Bi4Pd4Hf3 (Amm2) / r²SCAN / magnetic moment: 0.00 μB/atom
Na11Li2Bi (P4/mmm) / r²SCAN / magnetic moment: 0.00 μB/atom
GaAsCl8 (F-43m) / r2SCAN+D4 / magnetic moment: 0.00 μB/atom
Nb2CoGa8 (P4/mmm) / LDA / magnetic moment: 0.00 μB/atom
CuTh2 (I4/mcm) / r2SCAN+rVV10 / magnetic moment: 0.00 μB/atom
PbZr3Se4 (P-6m2) / GGA-PBEsol / magnetic moment: 0.00 μB/atom
Au4Zr (I4/m) / r²SCAN / magnetic moment: 0.00 μB/atom
Ga5Ni2Zr (I4/mmm) / r²SCAN / magnetic moment: 0.00 μB/atom
MoSi2-type rhenium disilicide / r²SCAN / magnetic moment: 0.00 μB/atom
Rb2Ga12Se13 (P1) / r2SCAN+rVV10 / magnetic moment: 0.00 μB/atom
Rh3Hf3Ge2Si (P-62m) / r²SCAN / magnetic moment: 0.00 μB/atom
Sn2BF7 (P31m) / rev-vdW-DF2 / magnetic moment: 0.00 μB/atom